Calculated properties

- a-InZnO (In:Zn = 1:1), Zn atom (bonded to 3 O and 1 H; to 4 O without the defect; 1.98 Å from the defect) at an O vacancy holding one H (charge +1; as H on metal; the missing O was bonded to 1 In and 3 Zn; nearest metals In at 1.8 Å, Zn at 2.1 Å, Zn at 2.3 Å, Zn at 3.1 Å and Zn at 3.3 Å): HSE06 on r2SCAN geometries (remark: such values missed their lab check; a learned potential made the glass; includes a lasting rearrangement of the glass) ⁶⁷Zn NMR quadrupolar coupling parameter C_Q -39.1 MHz